Relaxed structures from a DFT study of Be on Ga's site at the Ga core of the 30° Shockley partial in GaSb (F-43m)

They can include metastable forms and reference structures, such as a clean host or a free molecule. Learned potentials proposed many of the starting structures, and made any amorphous part.

The defect in the dipole's cell (BeGa287Sb288, charge -1), relaxed in r2SCAN:
576
Lattice="23.1983 -21.2788 1.0439 21.9976 21.2788 -0.9209 0 0 17.3492" pbc="T T T"
Sb 13.517 10.184 -0.388
Ga 31.082 11.06 -0.316
Sb 18.607 6.639 -0.196
Sb 26.135 6.622 -0.163
Ga 21.119 7.513 -0.162
Ga 28.633 7.499 -0.223
Sb 21.088 10.169 -0.176
Sb 28.597 10.152 -0.227
Ga 23.596 11.047 -0.17
Ga 16.044 11.059 -0.248
Sb 16.07 13.723 -0.219
Ga 26.095 14.587 -0.164
Sb 23.713 3.084 -0.077
Ga 18.675 3.985 -0.125
Ga 26.208 3.969 -0.105
Sb 23.594 13.704 -0.133
Ga 18.593 14.603 -0.145
Sb 26.121 17.244 -0.085
Sb 18.655 17.261 -0.058
Ga 21.178 18.158 -0.027
Sb 14.02 -0.483 0.15
Ga 23.831 0.431 0.052
Ga 16.463 0.45 0.058
Ga 14.038 -3.146 0.304
Ga 29.067 -3.094 0.264
Sb 31.693 -7.498 0.433
Sb 34.232 -3.868 0.432
Ga 11.614 -6.833 0.5
Ga 34.211 -6.554 0.534
Sb 11.63 -4.218 0.508
Sb 9.082 -7.586 0.64
Ga 6.609 -3.132 0.773
Ga 36.778 -3.017 0.925
Sb 6.649 -0.452 0.934
Ga 4.212 0.48 1.046
Sb 44.591 -0.455 1.179
Ga 42.113 0.45 1.239
Sb 4.562 3.122 1.304
Sb 36.94 -0.373 1.391
Ga 7.118 3.989 1.374
Sb 7.177 6.651 1.478
Ga 37.34 4.032 1.561
Sb 37.349 6.678 1.641
Ga 9.714 7.503 1.691
Sb 12.36 3.046 1.831
Sb 34.84 3.225 1.807
Ga 32.376 7.552 1.784
Sb 32.347 10.194 1.822
Ga 12.255 11.103 1.753
Ga 14.867 3.978 1.949
Sb 14.812 6.638 1.863
Sb 29.897 6.632 1.935
Sb 17.312 10.179 1.935
Ga 27.346 11.034 1.95
Sb 10.368 -0.676 2.005
Ga 29.967 3.975 1.996
Sb 22.377 6.625 2.016
Ga 17.331 7.52 1.957
Ga 24.881 7.503 2.006
Sb 24.846 10.157 1.995
Ga 19.829 11.057 1.99
Sb 19.84 13.715 2.028
Sb 27.334 13.686 1.985
Ga 22.352 14.598 2.048
Sb 32.525 -0.431 2.133
Sb 19.945 3.092 2.068
Sb 27.476 3.089 2.065
Ga 22.448 3.971 2.079
Sb 22.401 17.255 2.135
Ga 24.908 18.152 2.113
Sb 25.134 -0.454 2.212
Ga 20.098 0.442 2.242
Ga 27.627 0.435 2.169
Ga 22.744 -17.27 2.341
Sb 17.611 -0.45 2.288
Ga 12.736 0.438 2.262
Sb 20.238 -18.164 2.364
Sb 22.824 -14.614 2.425
Ga 25.334 -13.728 2.439
Ga 22.827 -6.643 2.439
Sb 22.77 -3.988 2.37
Ga 17.754 -3.105 2.394
Ga 25.272 -3.106 2.374
Ga 17.84 -13.722 2.483
Sb 17.85 -11.069 2.516
Sb 25.364 -11.069 2.471
Ga 20.345 -10.183 2.47
Ga 27.879 -10.187 2.518
Sb 20.327 -7.528 2.455
Sb 27.876 -7.527 2.492
Ga 15.315 -6.668 2.534
Sb 15.274 -4.012 2.481
Sb 30.355 -3.976 2.477
Ga 32.865 -3.047 2.529
Ga 12.86 -10.24 2.648
Ga 30.391 -6.636 2.575
Ga 10.339 -3.266 2.615
Sb 32.94 -11.095 2.685
Sb 12.839 -7.593 2.69
Sb 35.477 -7.496 2.739
Ga 34.817 0.717 2.652
Ga 7.829 -6.717 2.826
Sb 7.843 -4.073 2.887
Ga 38.01 -6.645 2.982
Ga 8.111 0.452 2.993
Sb 38.064 -3.984 3.068
Ga 40.614 -3.121 3.168
Sb 3.047 -0.458 3.219
Ga 0.572 0.456 3.284
Sb 40.888 -0.468 3.397
Ga 38.421 0.401 3.496
Sb 8.43 3.069 3.529
Sb 38.532 3.09 3.712
Ga 36.121 7.545 3.833
Ga 10.997 3.886 3.923
Sb 10.994 6.577 3.893
Ga 33.64 4.167 3.972
Sb 33.595 6.775 3.975
Ga 13.515 7.504 4.005
Sb 13.517 10.184 3.951
Ga 31.101 11.048 4.017
Sb 18.601 6.632 4.142
Ga 28.644 7.512 4.109
Sb 28.603 10.164 4.108
Ga 16.04 11.067 4.091
Sb 16.059 13.734 4.124
Sb 16.153 3.091 4.162
Sb 31.218 3.093 4.157
Ga 18.669 3.975 4.216
Ga 26.215 3.968 4.229
Sb 26.147 6.624 4.171
Ga 21.114 7.51 4.177
Sb 21.089 10.167 4.161
Ga 23.597 11.049 4.167
Sb 23.605 13.707 4.203
Ga 18.584 14.602 4.202
Ga 26.11 14.593 4.172
Sb 26.158 17.254 4.249
Ga 31.284 0.412 4.313
Sb 23.72 3.088 4.257
Sb 18.638 17.259 4.298
Ga 21.158 18.154 4.319
Sb 28.812 -0.454 4.394
Sb 21.396 -0.45 4.397
Ga 16.294 0.446 4.427
Ga 23.883 0.436 4.374
Sb 23.987 -18.159 4.504
Ga 26.51 -17.262 4.523
Ga 21.509 -3.103 4.529
Sb 13.793 -0.478 4.544
Ga 19.016 -17.278 4.565
Sb 19.077 -14.619 4.638
Sb 26.59 -14.605 4.612
Ga 21.575 -13.73 4.604
Sb 21.595 -11.071 4.637
Ga 24.1 -10.186 4.636
Sb 24.087 -7.529 4.618
Ga 26.597 -6.65 4.646
Ga 19.075 -6.648 4.625
Sb 19.019 -3.994 4.561
Sb 26.544 -3.995 4.567
Ga 14.011 -3.128 4.645
Ga 29.051 -3.098 4.609
Ga 29.113 -13.725 4.679
Sb 29.154 -11.06 4.702
Ga 16.606 -10.189 4.696
Sb 16.583 -7.538 4.689
Sb 14.122 -11.097 4.791
Ga 31.68 -10.176 4.825
Sb 31.697 -7.499 4.769
Ga 11.553 -6.662 4.844
Sb 34.248 -3.875 4.768
Ga 34.219 -6.559 4.869
Sb 11.526 -3.988 4.86
Sb 9.076 -7.581 4.976
Ga 6.67 -3.144 5.103
Ga 36.819 -3.071 5.245
Sb 6.915 -0.476 5.21
Ga 34.904 0.704 5.165
Ga 4.413 0.453 5.336
Sb 44.507 -0.457 5.553
Ga 42.027 0.449 5.634
Sb 4.587 3.111 5.63
Sb 37.188 -0.456 5.688
Ga 7.131 3.981 5.693
Sb 7.188 6.646 5.803
Ga 37.352 4.053 5.915
Sb 37.364 6.691 5.988
Ga 9.72 7.502 6.022
Sb 34.878 3.201 6.07
Ga 12.255 11.105 6.091
Sb 12.321 3.027 6.188
Sb 14.799 6.621 6.205
Ga 32.363 7.569 6.18
Sb 32.344 10.206 6.184
Ga 14.847 3.954 6.294
Ga 29.949 3.981 6.306
Sb 29.887 6.637 6.276
Ga 17.322 7.51 6.294
Ga 24.885 7.501 6.339
Sb 17.309 10.171 6.268
Sb 24.845 10.155 6.331
Ga 19.828 11.05 6.327
Ga 27.346 11.029 6.29
Sb 27.329 13.68 6.329
Sb 32.754 -0.374 6.415
Sb 19.953 3.093 6.403
Sb 27.464 3.088 6.408
Ga 22.455 3.971 6.415
Sb 22.381 6.625 6.351
Sb 19.844 13.708 6.363
Ga 22.356 14.596 6.38
Ga 24.918 18.158 6.436
Ga 20.126 0.443 6.539
Sb 22.41 17.254 6.463
Sb 17.646 -0.455 6.559
Sb 25.1 -0.457 6.579
Ga 27.58 0.434 6.554
Sb 20.24 -18.165 6.724
Ga 22.747 -17.268 6.69
Sb 22.767 -3.99 6.713
Ga 17.757 -3.108 6.719
Ga 25.268 -3.108 6.715
Sb 22.821 -14.611 6.768
Ga 17.856 -13.713 6.825
Ga 25.33 -13.719 6.78
Sb 25.366 -11.061 6.809
Ga 20.349 -10.18 6.813
Sb 20.325 -7.526 6.799
Sb 27.886 -7.516 6.829
Ga 22.825 -6.644 6.781
Sb 15.277 -4.015 6.801
Sb 30.379 -3.954 6.808
Ga 12.569 0.421 6.763
Sb 17.854 -11.062 6.859
Ga 27.883 -10.178 6.859
Ga 15.322 -6.67 6.86
Ga 30.406 -6.62 6.908
Ga 32.895 -3.009 6.854
Sb 32.942 -11.096 7.021
Ga 12.856 -10.234 6.96
Sb 12.842 -7.591 6.957
Sb 35.472 -7.495 7.082
Ga 10.31 -3.264 7.14
Ga 7.824 -6.729 7.17
Ga 38.002 -6.64 7.335
Sb 7.82 -4.088 7.26
Sb 38.044 -3.977 7.442
Ga 40.588 -3.108 7.52
Sb 3.103 -0.451 7.48
Ga 7.939 0.478 7.499
Ga 0.625 0.457 7.564
Sb 10.291 -0.67 7.751
Sb 40.763 -0.447 7.798
Ga 38.275 0.49 7.949
Sb 8.391 3.091 7.885
Sb 38.505 3.147 8.099
Sb 10.983 6.584 8.235
Ga 36.119 7.553 8.186
Ga 10.975 3.897 8.272
Ga 33.655 4.005 8.3
Sb 33.63 6.663 8.303
Ga 13.508 7.506 8.343
Sb 13.516 10.184 8.287
Sb 28.597 10.152 8.448
Ga 16.043 11.059 8.426
Ga 31.082 11.061 8.362
Sb 16.172 3.089 8.497
Sb 31.185 3.121 8.487
Ga 18.675 3.985 8.549
Sb 18.608 6.639 8.478
Sb 26.136 6.622 8.512
Ga 21.12 7.513 8.513
Ga 28.633 7.499 8.455
Sb 21.089 10.168 8.499
Ga 23.597 11.046 8.504
Sb 16.07 13.722 8.456
Sb 23.594 13.703 8.542
Ga 18.593 14.604 8.533
Ga 26.095 14.587 8.511
Ga 31.415 0.478 8.562
Sb 23.716 3.084 8.599
Ga 26.213 3.969 8.574
Sb 26.121 17.243 8.59
Sb 18.654 17.262 8.624
Ga 21.177 18.158 8.649
Sb 21.342 -0.45 8.748
Sb 28.919 -0.444 8.693
Ga 23.833 0.431 8.729
Ga 16.463 0.45 8.733
Sb 23.999 -18.16 8.842
Sb 14.02 -0.483 8.824
Ga 19.013 -17.273 8.918
Ga 26.521 -17.265 8.851
Sb 26.595 -14.607 8.941
Ga 21.573 -13.728 8.948
Sb 19.003 -3.99 8.901
Sb 26.555 -3.985 8.902
Ga 21.497 -3.103 8.868
Ga 29.067 -3.094 8.94
Sb 19.073 -14.613 8.988
Ga 29.121 -13.735 9.01
Sb 21.599 -11.069 8.977
Sb 29.155 -11.067 9.037
Ga 16.595 -10.193 9.04
Ga 24.104 -10.183 8.976
Sb 16.567 -7.538 9.031
Sb 24.095 -7.525 8.955
Ga 19.06 -6.645 8.966
Ga 26.605 -6.642 8.981
Ga 14.038 -3.147 8.979
Sb 14.099 -11.075 9.133
Sb 31.692 -7.499 9.108
Sb 34.232 -3.869 9.11
Ga 31.679 -10.177 9.161
Ga 11.615 -6.836 9.177
Ga 34.211 -6.555 9.21
Sb 11.631 -4.22 9.184
Sb 9.082 -7.586 9.315
Ga 6.61 -3.132 9.447
Ga 36.779 -3.015 9.609
Sb 6.65 -0.453 9.608
Ga 4.213 0.48 9.721
Sb 44.59 -0.455 9.857
Ga 42.112 0.451 9.927
Sb 4.563 3.122 9.979
Ga 7.118 3.989 10.049
Sb 36.941 -0.373 10.095
Sb 7.177 6.651 10.153
Ga 37.343 4.039 10.347
Sb 37.35 6.683 10.342
Ga 9.714 7.503 10.366
Ga 12.255 11.103 10.428
Sb 12.36 3.046 10.505
Sb 34.842 3.23 10.503
Sb 14.812 6.638 10.537
Ga 32.373 7.557 10.478
Sb 32.347 10.197 10.501
Ga 14.867 3.978 10.623
Sb 29.896 6.632 10.613
Ga 17.331 7.52 10.631
Sb 17.312 10.179 10.609
Ga 27.346 11.034 10.626
Sb 10.368 -0.676 10.678
Sb 19.945 3.092 10.742
Sb 27.478 3.089 10.746
Ga 29.97 3.975 10.692
Sb 22.378 6.625 10.691
Ga 24.881 7.503 10.682
Sb 24.846 10.157 10.669
Ga 19.829 11.057 10.665
Sb 19.84 13.716 10.705
Sb 27.334 13.686 10.659
Ga 22.352 14.599 10.722
Sb 32.53 -0.429 10.815
Ga 27.631 0.435 10.848
Ga 22.449 3.971 10.754
Sb 22.4 17.256 10.811
Ga 24.908 18.152 10.787
Sb 25.137 -0.453 10.888
Ga 12.736 0.437 10.936
Ga 20.099 0.443 10.917
Ga 22.745 -17.27 11.028
Sb 22.771 -3.988 11.045
Ga 25.273 -3.106 11.05
Sb 17.611 -0.45 10.963
Sb 20.239 -18.164 11.071
Sb 22.824 -14.614 11.106
Ga 25.334 -13.728 11.115
Sb 25.364 -11.069 11.147
Ga 20.346 -10.182 11.148
Sb 20.328 -7.527 11.131
Ga 22.828 -6.643 11.114
Ga 17.754 -3.104 11.07
Ga 17.842 -13.72 11.178
Sb 17.851 -11.067 11.197
Ga 27.879 -10.187 11.194
Sb 27.876 -7.527 11.167
Ga 15.315 -6.667 11.211
Ga 30.391 -6.635 11.25
Sb 15.274 -4.011 11.157
Sb 30.355 -3.976 11.152
Ga 32.865 -3.046 11.206
Ga 12.86 -10.239 11.344
Ga 10.339 -3.267 11.289
Sb 32.94 -11.095 11.36
Sb 12.839 -7.592 11.37
Sb 35.477 -7.496 11.415
Ga 34.816 0.724 11.358
Ga 7.829 -6.717 11.502
Sb 7.843 -4.073 11.561
Ga 38.01 -6.645 11.657
Sb 38.064 -3.987 11.747
Ga 8.112 0.452 11.667
Ga 40.607 -3.106 11.845
Sb 3.047 -0.458 11.894
Ga 0.573 0.457 11.961
Sb 40.869 -0.453 12.078
Ga 38.417 0.472 12.192
Sb 8.431 3.069 12.203
Sb 38.458 3.145 12.546
Ga 10.998 3.886 12.597
Sb 10.994 6.577 12.568
Ga 36.141 7.524 12.568
Sb 13.517 10.184 12.626
Ga 33.67 4.16 12.697
Sb 33.603 6.77 12.653
Ga 13.515 7.505 12.679
Ga 31.101 11.048 12.697
Sb 16.152 3.091 12.836
Sb 31.238 3.096 12.844
Sb 18.6 6.632 12.817
Sb 26.147 6.624 12.846
Ga 28.643 7.513 12.788
Sb 21.089 10.167 12.835
Sb 28.603 10.165 12.784
Ga 23.597 11.049 12.842
Ga 16.04 11.067 12.766
Sb 16.059 13.733 12.798
Ga 26.11 14.594 12.846
Sb 23.719 3.087 12.932
Ga 18.668 3.975 12.891
Ga 26.212 3.968 12.906
Ga 21.113 7.51 12.851
Sb 23.605 13.707 12.877
Ga 18.583 14.607 12.876
Sb 26.158 17.254 12.923
Ga 23.883 0.436 13.048
Ga 31.29 0.416 12.996
Sb 18.634 17.265 12.972
Ga 21.155 18.157 12.993
Sb 21.396 -0.451 13.071
Sb 28.817 -0.452 13.071
Ga 16.294 0.446 13.102
Sb 23.99 -18.159 13.186
Ga 26.512 -17.262 13.2
Sb 19.018 -3.995 13.236
Sb 26.545 -3.995 13.242
Ga 21.509 -3.104 13.204
Sb 13.793 -0.477 13.218
Ga 18.954 -17.289 13.252
Sb 19.07 -14.627 13.329
Sb 26.59 -14.605 13.288
Ga 21.564 -13.734 13.282
Sb 21.593 -11.074 13.314
Ga 24.097 -10.187 13.312
Sb 24.086 -7.53 13.293
Ga 26.596 -6.65 13.321
Ga 19.074 -6.649 13.301
Ga 14.011 -3.127 13.32
Ga 29.052 -3.097 13.284
Ga 29.113 -13.724 13.354
Sb 29.153 -11.06 13.377
Ga 16.602 -10.19 13.379
Sb 16.583 -7.539 13.365
Sb 31.697 -7.499 13.444
Sb 34.248 -3.874 13.443
Sb 14.126 -11.114 13.477
Ga 31.679 -10.175 13.5
Ga 11.552 -6.658 13.522
Ga 34.218 -6.558 13.544
Sb 11.525 -3.986 13.536
Sb 9.076 -7.581 13.652
Ga 6.67 -3.144 13.778
Ga 36.817 -3.063 13.918
Sb 6.916 -0.477 13.885
Ga 34.921 0.764 13.874
Ga 4.415 0.453 14.011
Sb 44.503 -0.454 14.227
Ga 42.026 0.461 14.308
Sb 4.59 3.111 14.305
Sb 37.185 -0.457 14.36
Ga 7.133 3.981 14.367
Sb 7.188 6.646 14.477
Be 37.344 4.063 14.6
Sb 35.042 3.264 14.739
Sb 37.362 6.518 14.661
Ga 9.72 7.503 14.696
Ga 12.255 11.105 14.765
Sb 12.321 3.027 14.863
Sb 14.799 6.622 14.88
Ga 32.37 7.562 14.857
Sb 17.309 10.171 14.943
Sb 32.346 10.202 14.86
Ga 14.848 3.954 14.969
Ga 29.95 3.979 14.982
Sb 22.38 6.625 15.025
Sb 29.89 6.636 14.951
Ga 17.322 7.51 14.969
Ga 24.883 7.501 15.014
Sb 24.845 10.155 15.005
Ga 27.345 11.03 14.965
Ga 19.828 11.05 15.001
Sb 19.845 13.709 15.035
Sb 27.328 13.681 15.004
Sb 32.77 -0.356 15.095
Sb 19.951 3.093 15.077
Sb 27.464 3.088 15.083
Ga 22.452 3.971 15.09
Ga 22.356 14.597 15.054
Sb 22.41 17.255 15.136
Ga 24.918 18.158 15.11
Sb 17.645 -0.455 15.233
Ga 20.125 0.443 15.213
Ga 27.577 0.434 15.228
Sb 25.098 -0.459 15.253
Sb 20.229 -18.154 15.398
Ga 22.737 -17.268 15.365
Sb 22.819 -14.611 15.443
Sb 22.765 -3.993 15.388
Ga 17.757 -3.109 15.393
Ga 25.266 -3.11 15.39
Ga 12.569 0.421 15.438
Ga 17.791 -13.738 15.501
Ga 25.328 -13.719 15.455
Sb 17.844 -11.082 15.534
Sb 25.366 -11.061 15.484
Ga 20.337 -10.191 15.487
Ga 27.882 -10.176 15.533
Sb 20.321 -7.534 15.474
Sb 27.887 -7.514 15.504
Ga 15.321 -6.669 15.535
Ga 22.821 -6.649 15.456
Sb 15.277 -4.014 15.476
Sb 30.383 -3.949 15.483
Ga 32.899 -2.994 15.525
Ga 12.858 -10.234 15.636
Sb 12.841 -7.592 15.632
Ga 30.407 -6.615 15.582
Sb 32.942 -11.096 15.695
Sb 35.472 -7.495 15.756
Ga 7.823 -6.728 15.845
Ga 10.309 -3.261 15.815
Sb 7.819 -4.087 15.935
Ga 38.002 -6.64 16.009
Sb 38.043 -3.978 16.11
Ga 40.583 -3.096 16.193
Sb 3.104 -0.451 16.154
Ga 0.626 0.458 16.235
Ga 7.939 0.479 16.174
Sb 10.291 -0.668 16.427
Sb 40.749 -0.433 16.467
Ga 38.271 0.546 16.6
Sb 8.392 3.092 16.56
Sb 38.423 3.205 16.616
Ga 36.139 7.524 16.8
Ga 10.975 3.898 16.947
Ga 33.687 3.979 16.91
Sb 10.983 6.584 16.909
Sb 33.642 6.645 16.973
Ga 13.509 7.506 17.018
Ga 31.409 0.481 17.229
Sb 16.171 3.089 17.172
Sb 31.204 3.123 17.152
Sb 21.341 -0.452 17.422
Sb 28.916 -0.445 17.366
Sb 24.002 -18.159 17.51
Ga 26.523 -17.264 17.524
Ga 21.495 -3.105 17.542
Ga 18.952 -17.284 17.581
Sb 19.065 -14.621 17.646
Sb 26.595 -14.607 17.614
Ga 21.562 -13.732 17.619
Sb 21.597 -11.073 17.649
Ga 24.101 -10.184 17.65
Sb 24.094 -7.527 17.629
Ga 19.058 -6.648 17.639
Sb 19.002 -3.992 17.575
Sb 26.555 -3.986 17.576
Ga 29.121 -13.735 17.684
Sb 29.155 -11.067 17.711
Ga 16.589 -10.196 17.707
Sb 16.566 -7.542 17.704
Ga 26.604 -6.643 17.655
Sb 14.101 -11.098 17.797
Ga 31.679 -10.177 17.835
